1. wurtzite AlN in P6_3mc, H_i-C_N complex, charge +1, Cs symmetry, atom: the defect's H, with 1 C as neighbours: r2SCAN meta-GGA largest eigenvalue of the on-site force-constant matrix (all other atoms held fixed) 30.3 eV/Å², middle eigenvalue of the on-site force-constant matrix with all other atoms held fixed 2.65 eV/Å², self-force constant along the softest principal axis with the rest of the lattice frozen 0.96 eV/Å², ΔZPE (H − D, harmonic approximation) 74 meV
2. baddeleyite (ZrO2), H_i-Cl_O complex, charge -1, at a 3-fold site of O, C1 symmetry, atom: the defect's H, with 2 Zr and 2 O as neighbours: r2SCAN meta-GGA largest eigenvalue of the on-site force-constant matrix (all other atoms held fixed) 8.68 eV/Å², middle eigenvalue of the on-site force-constant matrix with all other atoms held fixed 4.69 eV/Å², self-force constant along the softest principal axis with the rest of the lattice frozen 2.84 eV/Å², ΔZPE (H − D, harmonic approximation) 63 meV
3. ZB GaAs, H_i-Ga_As complex, charge -1, Cs symmetry, atom: the defect's H, with 2 Ga as neighbours: r2SCAN meta-GGA (remark: the cell may be too small) largest eigenvalue of the on-site force-constant matrix (all other atoms held fixed) 13.2 eV/Å², middle eigenvalue of the on-site force-constant matrix with all other atoms held fixed 3.10 eV/Å², self-force constant along the softest principal axis with the rest of the lattice frozen 0.54 eV/Å², ΔZPE (H − D, harmonic approximation) 57 meV
4. θ-Al2O3, H_i-Si_Al complex, charge 0, C1 symmetry, atom: the defect's Si, with 1 H and 4 O as neighbours: r2SCAN meta-GGA largest eigenvalue of the on-site force-constant matrix (all other atoms held fixed) 41.1 eV/Å², middle eigenvalue of the on-site force-constant matrix with all other atoms held fixed 36.1 eV/Å², self-force constant along the softest principal axis with the rest of the lattice frozen 32.4 eV/Å²
5. C in Fd-3m, B on C's site next to N on C's site, charge -1, Cs symmetry, atom: the defect's N, with 2 C and 1 B as neighbours: r2SCAN meta-GGA largest eigenvalue of the on-site force-constant matrix (all other atoms held fixed) 47.4 eV/Å², middle eigenvalue of the on-site force-constant matrix with all other atoms held fixed 46.1 eV/Å², self-force constant along the softest principal axis with the rest of the lattice frozen 27.8 eV/Å²
6. zinc-blende Si0.5Ge0.5, P_Ge, an ordered alloy, charge +1, Td symmetry, atom: the defect's P, with 4 Si as neighbours: r2SCAN meta-GGA largest eigenvalue of the on-site force-constant matrix (all other atoms held fixed) 11.7 eV/Å², middle eigenvalue of the on-site force-constant matrix with all other atoms held fixed 11.7 eV/Å², self-force constant along the softest principal axis with the rest of the lattice frozen 11.7 eV/Å²
7. o-HfO2 in Pca2_1, O_i-Si_Hf complex, charge 0, C1 symmetry, atom: the defect's O, with 1 O, 1 Si and 1 Hf as neighbours: r2SCAN meta-GGA (remark: the structure may be metastable in r2SCAN) largest eigenvalue of the on-site force-constant matrix (all other atoms held fixed) 38.3 eV/Å², middle eigenvalue of the on-site force-constant matrix with all other atoms held fixed 17.7 eV/Å², self-force constant along the softest principal axis with the rest of the lattice frozen 4.50 eV/Å²
8. cubic BAs, H_i-Be_B complex, charge 0, Cs symmetry, atom: the defect's H, with 1 Be and 1 As as neighbours: r2SCAN meta-GGA largest eigenvalue of the on-site force-constant matrix (all other atoms held fixed) 12.2 eV/Å², middle eigenvalue of the on-site force-constant matrix with all other atoms held fixed 5.12 eV/Å², self-force constant along the softest principal axis with the rest of the lattice frozen 1.05 eV/Å², ΔZPE (H − D, harmonic approximation) 62 meV
9. 3C-SiC in F-43m, V_Si-P_Si complex, 3C polytype, charge 0, Cs symmetry, atom: the defect's P, with 4 C as neighbours: r2SCAN meta-GGA (remark: the ground state's spin is unsure) largest eigenvalue of the on-site force-constant matrix (all other atoms held fixed) 31.8 eV/Å², middle eigenvalue of the on-site force-constant matrix with all other atoms held fixed 29.9 eV/Å², self-force constant along the softest principal axis with the rest of the lattice frozen 26.3 eV/Å²
10. zinc-blende GaP in F-43m, H_i-N_P complex, charge 0, C3v symmetry, atom: the defect's H, with 1 N as neighbours: r2SCAN meta-GGA largest eigenvalue of the on-site force-constant matrix (all other atoms held fixed) 28.0 eV/Å², middle eigenvalue of the on-site force-constant matrix with all other atoms held fixed 3.29 eV/Å², self-force constant along the softest principal axis with the rest of the lattice frozen 3.28 eV/Å², ΔZPE (H − D, harmonic approximation) 82 meV
11. hexagonal La2O3 in P-3m1, N_O-N_O complex, charge +4, at a 4-fold site of O, Ci but nearly C2h symmetry, atom: one of the defect's two N, with 1 N and 4 La as neighbours: r2SCAN meta-GGA largest eigenvalue of the on-site force-constant matrix (all other atoms held fixed) 130.8 eV/Å², middle eigenvalue of the on-site force-constant matrix with all other atoms held fixed 6.71 eV/Å², self-force constant along the softest principal axis with the rest of the lattice frozen 1.05 eV/Å²
12. ordered Hf0.5Zr0.5O2 in Pc, N_O-La_Hf complex, polar orthorhombic phase, Hf and Zr in alternate (001) planes, charge 0, at a 4-fold site of O, C1 symmetry, atom: the defect's N, with 1 O, 2 Zr, 1 Hf and 1 La as neighbours: r2SCAN meta-GGA largest eigenvalue of the on-site force-constant matrix (all other atoms held fixed) 24.1 eV/Å², middle eigenvalue of the on-site force-constant matrix with all other atoms held fixed 20.6 eV/Å², self-force constant along the softest principal axis with the rest of the lattice frozen 9.30 eV/Å²
13. h-BN in P6_3/mmc, Si_B-C_B complex, at the measured lattice, charge 0, C1 symmetry, atom: the defect's C, with 3 N as neighbours: r2SCAN meta-GGA largest eigenvalue of the on-site force-constant matrix (all other atoms held fixed) 71.0 eV/Å², middle eigenvalue of the on-site force-constant matrix with all other atoms held fixed 58.2 eV/Å², self-force constant along the softest principal axis with the rest of the lattice frozen 18.7 eV/Å²
14. cubic Sc2O3 in Ia-3, V_O-N_O complex, charge -1, C1 symmetry, atom: the defect's N, with 4 Sc as neighbours: r2SCAN meta-GGA largest eigenvalue of the on-site force-constant matrix (all other atoms held fixed) 21.2 eV/Å², middle eigenvalue of the on-site force-constant matrix with all other atoms held fixed 14.4 eV/Å², self-force constant along the softest principal axis with the rest of the lattice frozen 12.0 eV/Å²
15. cubic Y2O3, Hf_Y-Al_Y complex, charge +1, C1 symmetry, atom: the defect's Al, with 4 O as neighbours: r2SCAN meta-GGA (remark: the structure may be metastable in r2SCAN) largest eigenvalue of the on-site force-constant matrix (all other atoms held fixed) 23.1 eV/Å², middle eigenvalue of the on-site force-constant matrix with all other atoms held fixed 19.9 eV/Å², self-force constant along the softest principal axis with the rest of the lattice frozen 13.2 eV/Å²
16. wurtzite GaN in P63mc, In on Ga's site next to interstitial F, charge -1, Cs symmetry, atom: the defect's F, with 3 Ga, 6 N and 1 In as neighbours: r2SCAN meta-GGA (remark: further local modes may be missing) largest eigenvalue of the on-site force-constant matrix (all other atoms held fixed) 16.1 eV/Å², middle eigenvalue of the on-site force-constant matrix with all other atoms held fixed 14.9 eV/Å², self-force constant along the softest principal axis with the rest of the lattice frozen 11.3 eV/Å²
17. zinc-blende ZnS, V_Zn-Al_Zn complex, charge -1, Cs symmetry, atom: the defect's Al, with 4 S as neighbours: r2SCAN meta-GGA (remark: the defect has a further local mode, which wasn't calculated) largest eigenvalue of the on-site force-constant matrix (all other atoms held fixed) 14.9 eV/Å², middle eigenvalue of the on-site force-constant matrix with all other atoms held fixed 11.4 eV/Å², self-force constant along the softest principal axis with the rest of the lattice frozen 11.1 eV/Å²
18. ZB InP, P_In-Cd_In complex, charge -1, C1 symmetry, atom: the defect's P, with 3 P as neighbours: r2SCAN meta-GGA largest eigenvalue of the on-site force-constant matrix (all other atoms held fixed) 12.1 eV/Å², middle eigenvalue of the on-site force-constant matrix with all other atoms held fixed 10.9 eV/Å², self-force constant along the softest principal axis with the rest of the lattice frozen 5.84 eV/Å²